Computed values

ordered Hf0.5Zr0.5Se3 in Pm by rev-vdW-DF2 -> reflectance at 589 nm 35.40 %, refractive index at 589 nm 3.405, extinction coefficient at 589 nm 1.297, refractive index at 193 nm 1.559, extinction coefficient at 193 nm 2.240
RuCuAl3 in I4mm, [110]–[001] shear strain: +2.25% by DFT-PBEsol -> reflectance at 589 nm 48.13 %, refractive index at 589 nm 3.221, extinction coefficient at 589 nm 2.650, refractive index at 193 nm 1.402, extinction coefficient at 193 nm 2.555
TlGeP in P3m1 by OFR2 -> reflectance at 589 nm 42.00 %, refractive index at 589 nm 3.584, extinction coefficient at 589 nm 1.925, refractive index at 193 nm 0.969, extinction coefficient at 193 nm 2.310
V3B2 in P4/mbm, -0.8% biaxial strain in the (001) plane by vdW-DF-cx -> reflectance at 589 nm 53.45 %, refractive index at 589 nm 3.809, extinction coefficient at 589 nm 3.100, refractive index at 193 nm 1.400, extinction coefficient at 193 nm 2.631
Ti4VC2N3 in R3m by DFT-PBEsol -> reflectance at 589 nm 43.05 %, refractive index at 589 nm 2.146, extinction coefficient at 589 nm 2.275, refractive index at 193 nm 2.069, extinction coefficient at 193 nm 2.174
Pt2NiAl3 in Ibam by DFT (r2SCAN) -> reflectance at 589 nm 65.14 %, refractive index at 589 nm 2.681, extinction coefficient at 589 nm 4.148, refractive index at 193 nm 1.266, extinction coefficient at 193 nm 1.950
Tl2SnSeTe in P21/m by DFT (r2SCAN) -> reflectance at 589 nm 43.06 %, refractive index at 589 nm 4.135, refractive index at 193 nm 1.024, extinction coefficient at 193 nm 1.738
Ca2RhO4 in I4/mmm by HLE17 -> reflectance at 589 nm 19.82 %, refractive index at 589 nm 2.269, extinction coefficient at 589 nm 0.796, refractive index at 193 nm 1.750, extinction coefficient at 193 nm 0.955
Ti3NbAl2N2 in P3m1 by MS1 -> reflectance at 589 nm 45.78 %, refractive index at 589 nm 3.656, extinction coefficient at 589 nm 2.301, refractive index at 193 nm 1.643, extinction coefficient at 193 nm 2.601
SrRhHgGa2 in P4/mmm, fixed SrCoHgGa2 cell by DFT (r2SCAN) -> reflectance at 589 nm 43.28 %, refractive index at 589 nm 3.370, extinction coefficient at 589 nm 2.161, refractive index at 193 nm 1.256, extinction coefficient at 193 nm 1.818
Mo3AgO8 in C2/m by DFT (r2SCAN) -> reflectance at 589 nm 21.40 %, refractive index at 589 nm 1.402, extinction coefficient at 589 nm 1.168, refractive index at 193 nm 1.399, extinction coefficient at 193 nm 0.993
K2PdO2 in Cmc21 by DFT-PBEsol (remark: doubtful) -> reflectance at 589 nm 18.44 %, extinction coefficient at 589 nm 0.069
TiMn4Al in F-43m by DFT (r2SCAN) (remark: doubtful: two programs disagree under PBEsol) -> reflectance at 589 nm 68.25 %, extinction coefficient at 589 nm 4.881, extinction coefficient at 193 nm 2.344
LaCuO3 in R-3c, uniaxially strained by +2% along [11-20] by BEEF-vdW -> reflectance at 589 nm 44.58 %, refractive index at 589 nm 1.280, extinction coefficient at 589 nm 2.010, refractive index at 193 nm 2.313, extinction coefficient at 193 nm 0.473
Pt2Cu3Au3 in P2/m, P2/m ordered phase, 53% dissimilar pairs by DFT-PBEsol -> reflectance at 589 nm 66.24 %, refractive index at 589 nm 1.748, extinction coefficient at 589 nm 3.628, extinction coefficient at 193 nm 1.573
Ag2ZnSnSeTe3 in Cm by DFT-PBEsol -> reflectance at 589 nm 29.78 %, refractive index at 589 nm 3.199, extinction coefficient at 589 nm 0.769, refractive index at 193 nm 1.384, extinction coefficient at 193 nm 2.099